## monoclinic HfO2 (P2_1/c), Ta interstitial, total magnetization (μB): 1 for q = 0, 0 for q = -1
HISS results
ΔQ in the one-dimensional configuration coordinate diagram (0/-1): 2.05 amu^½ Å
largest atomic displacement between the 0 and -1 charge states: 0.10 Å